First-principles data

## NbCo in P2/m, monoclinic
r2SCAN meta-GGA results
mean distance from the Co site to its 12 nearest neighbours: 2.695 Å

## FeCoNi4 in C2/m, monoclinic
DFT (PBEsol) results
mean distance from the Co site to its 12 nearest neighbours: 2.454 Å

## TaNb2Co2Al7 in Cm, monoclinic
r2SCAN meta-GGA results
mean distance from the Co site to its 12 nearest neighbours: 2.717 Å

## Ni4CoSn in C2/m, monoclinic
DFT (PBEsol) results
mean distance from the Co site to its 12 nearest neighbours: 2.523 Å

## CoPd3Ni in Cm
DFT (PBEsol) results
mean distance from the Co site to its 12 nearest neighbours: 2.636 Å

## Pd6CoNi2Sn3 in C2/m, monoclinic
r2SCAN meta-GGA results
mean distance from the Co site to its 12 nearest neighbours: 2.784 Å

## Ti3Co7 in C2/m, monoclinic
DFT (PBEsol) results
mean distance from the Co site to its 12 nearest neighbours: 2.513 Å

## CoAgCu2 in P2/m
DFT (PBEsol) results
mean distance from the Co site to its 12 nearest neighbours: 2.611 Å

## Mn3Fe3Co2Ni4 in P2/m
DFT (PBEsol) results
mean distance from the Co site to its 12 nearest neighbours: 2.561 Å

## Fe2Pt3Co7 in C2/m
r2SCAN meta-GGA results
mean distance from the Co site to its 12 nearest neighbours: 2.594 Å

## Ag2CoAu9 in C2/m, monoclinic
DFT (PBEsol) results
mean distance from the Co site to its 12 nearest neighbours: 2.827 Å

## MnCoPt2Ni2 in P2, monoclinic
DFT (PBEsol) results
mean distance from the Co site to its 12 nearest neighbours: 2.570 Å

## WCoRu3 in Cm, monoclinic
r2SCAN meta-GGA results
mean distance from the Co site to its 12 nearest neighbours: 2.657 Å

## Fe4Pt3Co in C2/m, monoclinic
DFT (PBEsol) results
mean distance from the Co site to its 12 nearest neighbours: 2.592 Å

## Mn3Fe7Co2Pd2 in P4mm
DFT (PBEsol) results
remark: doubtful
mean distance from the Co site to its 12 nearest neighbours: 2.478 Å